Simulation summary

With DD-PBE0 on HSE06 geometries, we obtain for the Y–vacancy complex (Y_Hf–V_O) in orthorhombic HfO2 (Pca21, #29) (charge +2, spin 1/2, on the O site with 3 Hf at a mean 2.10 Å, about C1 symmetry, nucleus: Hf with 7 O at 2.08 to 2.23 Å, 2.11 Å from the atom with the most spin) (remark: the electron may be partly the host's own) a spin-up minus spin-down electron count in the atom's Voronoi cell of -0.007 electrons.

Calculations on a pair made of F incorporated on the C sublattice and vanadium incorporated on the Si sublattice in 4H-SiC (P63mc, #186) (4H polytype, charge +2, spin 1, on the hexagonal site of C and the quasi-cubic site of Si, about C1 symmetry, nucleus: Si with 4 C at 1.87 to 1.90 Å, 3.14 Å from the atom with the most spin, mean of 2 alike) with r2SCAN on HSE06 geometries yield a spin-up minus spin-down electron count in the atom's Voronoi cell of 0.012 electrons.